Calculated properties

compound & space group & system & method & remark & result \\
\hline
tetragonal (P42/nmc) Hf₀.₅Zr₀.₅O₂:Mg with Mg at a cation-site fraction of 6.25% and compensating V_O at an O-site fraction of 3.12% & - & epitaxial constraint: polar phase (111), biaxial strain -2%, orientation of lowest energy for this phase, 1 SQS, Hf₁₅Zr₁₅Mg₂O₆₂ & r²SCAN+rVV10 & not checked against measurements; the tetragonal cell is distorted, and is tetragonal only on average & average high-frequency dielectric constant ε∞ 4.75 \\
Si3N4 on the polar faces of Al0.25Ga0.75N & - & Ga atom (bonded to 3 N at 1.87 to 2.10 Å and 1 Si at 2.47 Å; 1.8 Å from the defect's centre; 1.1 Å into the Al0.25Ga0.75N from the interface at the N face (000-1) of Al0.25Ga0.75N) at an N vacancy (charge -1; 0.8 Å into the Al0.25Ga0.75N from the interface at the N face (000-1) of Al0.25Ga0.75N) in a stack & PBEsol ΔSCF on HSE06 geometries & atoms' shifts narrowly missed their lab check; one small model of the interface & XPS binding-energy shift of Ga 2p from the same atom's defect-free value -0.81 eV; initial-state term of ΔEB(Ga 2p) relative to the same atom in the defect-free model -0.42 eV; contribution of final-state screening to the gallium 2p XPS shift compared with the same atom without the defect -0.39 eV \\
Mo & Im3̄m & interstitial H-H pair, 108-site supercell, H–H distance 3.69 Å, no shared host neighbors, each H coordinated by 4 Mo & PBEsol on rescaled r²SCAN geometries & not checked against measurements & E_bind (> 0 attractive, < 0 repulsive) -0.002 eV \\
Mo(cyclo[CCHCHCHCHCH]) adsorbed on Si-terminated Mo3Si(110) precovered with 17.7 Si per nm² & - & 1.35 nm² cell & rev-vdW-DF2 & this method missed its lab check on clean surfaces; the surface itself rearranges; the layer rearranges into a lower form than its reference; the search may have missed a lower arrangement of the layer & E_f [reference phases: Mo(s), CH₄(g), H₂(g)] 5.63 eV; change in E_ads with respect to the pristine surface (positive = less strongly bound) -0.19 eV \\
cubic BAs & - & Hᵢ, M_tot = 1 μ_B at q = 0, M_tot = 0 μ_B at q = -1, metastable state at q = -1 & DFT (r2SCAN) & such energies were too low in their lab check & vertical photoluminescence energy for electron capture at charge 0 0.06 eV; vertical electron photoionization energy of the defect in charge state -1 0.29 eV; vertical emission energy for radiative hole capture at charge state -1 1.08 eV; vertical excitation energy from the VBM to the defect level, initial charge state 0 1.32 eV \\
Pbcn ZrO₂ (010) slab in vacuum (6 cation layers) & - & 2 adsorbed H₂O per face per 26 Å² surface unit cell, indices based on a 5.0 × 5.6 × 5.2 Å unit cell & r²SCAN on r²SCAN+rVV10 geometries & not checked against measurements & parent bulk phase energy with the monoclinic (P21/c) bulk set to zero 125.9 meV per cation \\
amorphous phase of Ta₂O₅ & - & one triplet O2 molecule, diffusion bottleneck in a single cell, its center 2.19 Å from the closest atom of the guest-free glass, closest contact d(O···O) = 2.29 Å & r²SCAN on r²SCAN+rVV10 geometries & not checked against measurements; a learned potential made the glass; bonds of the glass change; the search can miss sites where the gas takes an electron or reacts; the gas only turns or shifts at the saddle; the top is approximate, as no saddle converged & Ea for permeation (highest transition state on the easiest route through the glass vs. the free gas) 2.36 eV; activation energy for diffusion, from the most stable site to the top of the easiest path through the glass 2.04 eV \\
post-reactive complex for SnHCl₃ + AlH₃ → SnH₂Cl₂ + AlH₂Cl (ligand exchange, gas phase) & - & S = 0 & PBE0-D3(BJ)//ωB97X-D3(BJ) & not checked against measurements & enthalpy relative to the separated reactants at 298 K -147.8 kJ mol⁻¹ \\
hydrogen-covered (100) face of Si₀.₅Ge₀.₅ (2×1 phase, one H bound to each dimer atom) & - & band of the Ge-H stretch of GeH bonded to Ge and two Si (one mode per cell) at the reacting site after the step Si-H* + Hf(NEtMe)4 → Si-Hf(NEtMe)3* + HNEtMe, cell area 1.2 nm² & DFT-PBEsol & not checked against measurements; one random arrangement of the alloy; the product may have lower forms; rough, from few k-points & in-plane IR intensity per cell (x + y) 130 km/mol \\
a-Al₂O₃-coated a-In₃GaZn₂O₈ & - & O atom (bonded to 1 Al at 1.76 Å and 2 In at 2.06 to 2.09 Å; 2.9 Å from the defect's centre; 2.2 Å into the amorphous In3GaZn2O8 from the interface) at an O vacancy with added S (charge 0; 0.4 Å into the amorphous Al2O3 from the interface) in a stack & PBEsol ΔSCF on HSE06 geometries & atoms' shifts narrowly missed their lab check; one small model of the interface; includes a wider rearrangement of the stack & O 1s chemical shift from the average binding energy in the bulk-like region of the amorphous In₃GaZn₂O₈ in the absence of the defect 0.15 eV; initial-state O 1s CLS vs. the mean line of the defect-free a-In₃GaZn₂O₈ interior -0.27 eV; core-hole screening part of the oxygen 1s XPS peak shift from the mean position inside the defect-free amorphous In₃GaZn₂O₈ layer 0.42 eV \\
diffusion of the pair of substitutional W and a vacancy on Si sites along the (112)[1-10] symmetric tilt grain boundary in C11b MoSi2 & - & - & DFT-PBEsol & not checked against measurements; the defect's lowest form includes an antisite, and might come apart & point-defect segregation energy from bulk MoSi₂ (negative if exothermic) -2.77 eV \\
amorphous 3:1:2 indium-gallium-zinc oxide & - & In atom (bonded to 5 O; to 6 O without the defect; 2.59 Å from the defect) at an O vacancy (charge +2; the missing O was bonded to 4 In; nearest metals In at 2.3 Å, In at 2.4 Å, In at 2.5 Å, In at 2.6 Å and Ga at 3.5 Å) & LAK on r²SCAN geometries & such values missed their lab check, which had only other elements; a learned potential made the glass & quadrupole coupling constant C_Q of ¹¹⁵In 213 MHz \\
CH₃O on Cp-precovered Rh(111) (1.9 Cp/nm²) & - & surface cell area 1.57 nm² & optB88-vdW//rev-vdW-DF2 & the same calculation in rev-vdW-DF2 missed its lab check on clean surfaces; the clean surface's cell may differ in width & change in E_ads with respect to the pristine surface (positive = less strongly bound) 0.14 eV \\
isolated slab with 6 metal-atom layers built from bulk P21/c ZrO₂ in the (111) orientation & - & clean, 1 Si-for-Zr substitution per surface cell of 49 Å², dopants in the middle layers & r²SCAN+rVV10 & not checked against measurements & mean change on doping in the bond vectors of cation layer 1, counted from the surface, mean of both faces 0.04 angstrom; mean change on doping in the bond vectors of cation layer 2, counted from the surface, mean of both faces 0.12 angstrom; mean change on doping in the bond vectors of cation layer 3, counted from the surface, mean of both faces 0.29 angstrom \\
amorphous 3:1:1 indium-gallium-zinc oxide & - & H atom (of a hydroxyl; nearest O at 0.987 and 1.75 Å; its O has Zn at 2.09 Å (which has 4 O), In at 2.19 Å (6 O), In at 2.36 Å (6 O)) at interstitial H (charge -1; as a hydroxyl; nearest metals Zn at 2.5 Å, Ga at 2.7 Å, In at 2.7 Å, Zn at 2.7 Å and In at 2.9 Å) & LAK on r²SCAN geometries & such values missed their lab check, which had only other elements; a learned potential made the glass; it may ionize in a larger cell; metals trap two of the electrons, and in HSE06 such forms are almost never as stable as charge +1 & ²H quadrupole coupling C_Q (eQV_zz/h) 0.227 MHz; asymmetry parameter η of the electric field gradient tensor 0.07 \\
WN & Pm3̄m & Sn_W & PBEsol on r²SCAN geometries & not checked against measurements & heat of solution of tin (references: bulk Sn and bulk W) 4.13 eV \\
c-BP & - & Br_P & hybrid DFT (HSE06) & - & (2+/+) CTL above the VBM 0.93 eV; (2+/+) CTL below the CBM 1.03 eV; (+/0) CTL above the VBM 1.47 eV; (+/0) CTL below the CBM 0.50 eV \\
lone Si ad-atom directly on ZrN(100), with no layer in between & - & - & transition-state theory on r²SCAN+rVV10 & this method missed its lab check on barriers; the program warned about an electronic state & surface-diffusion hop rate per path, lowest-barrier direction, 25 °C 1.2e-23 s⁻¹; surface-diffusion hop rate per path, lowest-barrier direction, 100 °C 1.8e-16 s⁻¹; surface-diffusion hop rate per path, lowest-barrier direction, 250 °C 3e-08 s⁻¹; surface-diffusion hop rate per path, lowest-barrier direction, 400 °C 0.0011 s⁻¹ \\
gas-phase electron-impact process YCl₃·py + e⁻ → YCl₂·py + Cl⁺ + 2 e⁻ & - & py: pyridine & r²SCAN-D4//ωB97X-D3(BJ) & not checked against measurements & thermodynamic energy threshold E_thr at 0 K 18.18 eV \\
Ni(PF₃)₄ adsorbate on NiAl(100), Al-terminated & - & - & detailed balance with unit sticking on r²SCAN+rVV10//rev-vdW-DF2 & the same calculation in rev-vdW-DF2 missed its lab check on binding energies; some starts fell apart, so it may be short-lived & log10 of the thermal desorption rate constant k_des in s⁻¹ at 200 °C 12.4; log10 of the thermal desorption rate constant k_des in s⁻¹ at 300 °C 13.1; log10 of the thermal desorption rate constant k_des in s⁻¹ at 400 °C 13.6 \\
α-cristobalite SiO₂(101) slab bearing 4.9 single silanols (≡Si-OH) per square nanometer of surface & - & band of the rock of CH3 bonded to N (the 2nd highest in wavenumber of 3 such; 3 modes per cell) at the reacting site after the step La-O-H* + Hf(NMe2)4 → La-O-Hf(NMe2)3* + HNMe2 (earlier: LaCp3 binds at O-H and loses Cp as CpH, then H2O replaces the grafted group's Cp with OH, releasing CpH (twice)), cell area 1.6 nm² & r²SCAN+rVV10 & not checked against measurements; other bonds also changed, which the equation doesn't show; the product may have lower forms & integrated IR absorption intensity per cell, polarised along the surface normal 4.0 km/mol \\
Al₂O₃ layer on the (110) surface of In₀.₅Ga₀.₅As & - & As atom (bonded to 2 Ga at 2.52 to 2.56 Å, 1 As at 2.57 Å and 1 In at 2.78 Å; 1.8 Å from the defect's centre; 1.4 Å into the In0.5Ga0.5As from the interface) at an As dangling bond (backed by two Ga and one In) with added F (charge 0; 0.3 Å into the amorphous Al2O3 from the interface) in a stack & hybrid DFT (HSE06) & one small model of the interface; the alloy is an ordered stand-in; the passivant doesn't stay bonded at the defect; the defect has rebonded away from its first site & As IAO charge (ground state) -0.04 e \\
monoclinic HfO2 & P21/c & Ba on Hf's site next to a vacancy of O, charge -2, on the O site with 3 Hf at 2.04 to 2.14 Å & DFT (r2SCAN) & such values missed their lab check, which had only other elements; the frozen core may make Hf's shifts 10 to 20% too large & initial-state Hf 4f core-level binding energy shift relative to the pristine crystal for an atom 2.6 Å from the defect center -0.88 eV; initial-state Hf 4f core-level binding energy shift relative to the pristine crystal for an atom 2.7 Å from the defect center -0.61 eV \\
zinc blende GaN co-doped with 12.5% Be and 12.5% Ge on the cation sites & - & no applied stress, one SQS realization with cell contents Ga₃₆Be₆Ge₆N₄₈ & r²SCAN+rVV10 & the same calculation in HSE06 missed its lab check & calculated band-gap energy (counting any defect levels) 2.30 eV \\
H interstitial near the Si(111) interface with SiO₂ & - & 0.1 Å from interface 1 in a-SiO₂, bonded to 2 Si for q = +1 and to 1 Si for q = -1 & hybrid DFT (HSE06) & one site in one model; its rebonding leaves an atom further out short of a bond; this method missed its lab check; includes rebonding & 1D configuration coordinate offset ΔQ, charge states +1/-1 10.4 amu^½ Å \\
Si & Fd-3m & interstitial Ga at the 30° Shockley partial, Burgers vector 1/6⟨112⟩, line along ⟨110⟩, glide plane (111), core structure: glide set, with its core atoms paired along the line, one defect per 15.4 Å of line & HSE06 on r²SCAN geometries & not checked against measurements & stable q (core site, EF − EV = Eg/2) 1 e; ground-state charge of the defect in bulk material away from the dislocation, EF at the middle of the band gap 1 e; charge transition level ε(+1/0) at the dislocation core, relative to the bulk VBM 0.95 eV \\
β-Si₃N₄ & - & O_N-Hf_Si associate, charge 0, spin 1/2, on the N site with 3 Si at a mean 1.73 Å, about Cs symmetry, nucleus: O with 2 Si at 1.70 Å and 1 Hf at 2.08 Å, part of the defect, 2.08 Å from the atom with the most spin & r²SCAN on HSE06 geometries & this charge is never the stable one & CQ(¹⁷O) -5.00 MHz; spin density integrated over the atom's Voronoi cell 0.031 electrons \\
(111) face of bare aluminum & - & ordered monolayer of the amine C6H7N (R-NH2 → RNH2*, R = phenyl), 3.63 × 10¹⁴ molecules/cm², 1 per cell & rev-vdW-DF2 & this kind of calculation missed its lab check; such tilts were far too large & chain tilt angle from the surface normal 48 ° \\
zinc-blende InP & F-43m & Cu on In's site, net spin 2 μB at charge 0 and 1 μB at charge -1 & DD-r²SCAN & such barriers missed their lab check, and real ones can be far lower & Marcus barrier for hole capture in charge state -1 0.16 eV \\
wurtzite AlN & P63mc & Si on Al's site next to Si on Al's site, charge 0, C1 but nearly Cs symmetry & PBEsol at r²SCAN's lattice & - & shortest Si–N bond length at the defect 1.721 angstrom; average distance to 3 neighbouring N atoms from the defect Si whose closest N is further away 1.794 angstrom \\
HfZrO4 & Pc & F on O's site next to Ti on Hf's site, polar orthorhombic phase, Hf and Zr in alternate (001) planes, charge +2, spin 1/2, on the O site with 1 Hf and 2 Zr at a mean 2.11 Å, about C1 symmetry, nucleus: Zr with 7 O at 2.02 to 2.36 Å, 2.36 Å from the atom with the most spin & DD-PBE0 on HSE06 geometries & - & spin density integrated over the atom's Voronoi cell -0.003 electrons \\
non-crystalline Ga-Zn oxide of metal composition Ga:Zn = 1:5 & - & Ga atom (neighbours O at 1.84, 1.84 and 1.85 Å; H at 1.67 Å; nearest metal Zn at 3.04 Å; 1.67 Å from the defect) at an O vacancy holding one H (charge +1; as H on metal; the missing O was bonded to 1 Ga and 2 Zn; nearest metals Ga at 1.7 Å, Zn at 1.9 Å, Zn at 2.1 Å, Ga at 3.2 Å and Zn at 3.2 Å) & r²SCAN ΔSCF & not checked against measurements; a learned potential made the glass; without the cell's charged background, about 0.2 eV higher per unit of positive charge & ΔEB(Ga 2p) with respect to the pristine-film Ga average 0.50 eV \\